Calculated properties

Cu4 Na1 S4 (space group P-3m1) by rev-vdW-DF2 -> near-Fermi-level density of states (DOS, window half-width ≈ 0.4 eV) 0.264 states/eV per atom
Au1 La4 Ru1 (space group C2/c) by vdW-DF2 -> near-Fermi-level density of states (DOS, window half-width ≈ 0.4 eV) 1.140 states/eV per atom
Sc7Ge2Te2 (space group Imm2), neutral Te vacancy (7-fold site), 33-atom cell by LDA -> near-Fermi-level density of states (DOS, window half-width ≈ 0.4 eV) 1.103 states/eV per atom
Au1 Mg1 N1 Ni2 (space group P4/mmm) by r²SCAN+SOC -> near-Fermi-level density of states (DOS, window half-width ≈ 0.4 eV) 0.606 states/eV per atom
Cu1 Pd1 Sn4 (space group Fmmm), Ag_Cu defect, 1 of 4 replaced by optPBE-vdW -> near-Fermi-level density of states (DOS, window half-width ≈ 0.4 eV) 0.413 states/eV per atom
Cu3 La1 O4 (space group Pm-3n) by PBEsol -> near-Fermi-level density of states (DOS, window half-width ≈ 0.4 eV) 0.401 states/eV per atom
Cu3 Ge2 Ni1 Si2 Sr4 (space group Fmm2) by r2SCAN -> near-Fermi-level density of states (DOS, window half-width ≈ 0.4 eV) 0.546 states/eV per atom
Ge1 Ir1 Ti1 (space group Pnma) by LDA -> near-Fermi-level density of states (DOS, window half-width ≈ 0.4 eV) 0.686 states/eV per atom
Al2 C3 Nb2 Ti3 (space group R3m), Zr_Nb defect (site 2 of 2), with 16.7% zirconium by r2SCAN -> near-Fermi-level density of states (DOS, window half-width ≈ 0.4 eV) 0.340 states/eV per atom
Co1 Ni2 Pd1 (space group Cm) by r²SCAN+rVV10 -> near-Fermi-level density of states (DOS, window half-width ≈ 0.4 eV) 1.048 states/eV per atom, spin polarization ratio near the Fermi energy -67.28 %, maximum spin magnetic moment on a single atom 2.079 μ_B
Ga1 Nb1 Zn2 (space group P4/mmm), Zn_Nb⁰ defect, cell size N_atoms = 32 by HSE06 -> near-Fermi-level density of states (DOS, window half-width ≈ 0.4 eV) 0.221 states/eV per atom
Ca2MgZn4Ge3 (space group P-4m2), Ag substituting for Mg, 1 in 4 by PBEsol -> near-Fermi-level density of states (DOS, window half-width ≈ 0.4 eV) 0.214 states/eV per atom
Cu1 Ni3 S8 (space group R-3), Vac_S⁰ defect (next to 1 Cu, 2 Ni and 1 S), cell size N_atoms = 24 by mBEEF -> near-Fermi-level density of states (DOS, window half-width ≈ 0.4 eV) 0.376 states/eV per atom, spin polarization ratio near the Fermi energy 20.36 %, M_tot per cell 9.23 μ_B, maximum spin magnetic moment on a single atom 1.231 μ_B
Mo1 Nb1 W6 (space group Cmmm), Hf_Nb defect, 1 of 4 replaced by HSE06 -> near-Fermi-level density of states (DOS, window half-width ≈ 0.4 eV) 0.320 states/eV per atom
Ag3 Al6 Zn2 (space group R-3m), Mg_Zn defect, 1 of 8 replaced by r²SCAN+D3(BJ)-ATM -> near-Fermi-level density of states (DOS, window half-width ≈ 0.4 eV) 0.309 states/eV per atom
Fe3 Ni11 Pd1 Pt1 (space group Pmm2), Co_Fe defect (site 1 of 3), 1 of 6 replaced by r²SCAN+rVV10 -> near-Fermi-level density of states (DOS, window half-width ≈ 0.4 eV) 0.817 states/eV per atom, spin polarization ratio near the Fermi energy -66.19 %, M_tot per cell 35.42 μ_B, maximum spin magnetic moment on a single atom 3.265 μ_B
Ge4 Hf4 Ni1 (space group C2/m), vanadium incorporated on the hafnium sublattice (14-fold site), 1 of 12 replaced by r2SCAN -> near-Fermi-level density of states (DOS, window half-width ≈ 0.4 eV) 0.433 states/eV per atom
HfPt3Se5Te3 (space group P3m1), neutral Pt vacancy (site 3 of 3), 36-atom cell by LDA -> near-Fermi-level density of states (DOS, window half-width ≈ 0.4 eV) 0.374 states/eV per atom
Nb1 S6 Sn2, S_Sn⁰ defect in a sheet, cell size N_atoms = 27 by vdW-DF3-opt1 -> near-Fermi-level density of states (DOS, window half-width ≈ 0.4 eV) 0.289 states/eV per atom
C7 Nb2 P1 Si2 Ta4 (space group Pm), near pair by HISS -> near-Fermi-level density of states (DOS, window half-width ≈ 0.4 eV) 0.174 states/eV per atom
Ga2 Hf5 Ir1 (space group Fmmm), Vac_Hf⁰ defect (6-fold site), cell size N_atoms = 32 by vdW-DF-cx -> near-Fermi-level density of states (DOS, window half-width ≈ 0.4 eV) 0.929 states/eV per atom
Ag1 Ga1 Pd1 Pt1 (space group P4mm) by HSE06 -> near-Fermi-level density of states (DOS, window half-width ≈ 0.4 eV) 0.206 states/eV per atom
Ca2 Ir1 Mg3 (space group P6_3/mmc) by mBEEF -> near-Fermi-level density of states (DOS, window half-width ≈ 0.4 eV) 0.563 states/eV per atom
P1 Pt5 Sc1 (space group P4/mmm), Pt_Sc⁰ defect, cell size N_atoms = 28 by PBEsol -> near-Fermi-level density of states (DOS, window half-width ≈ 0.4 eV) 0.443 states/eV per atom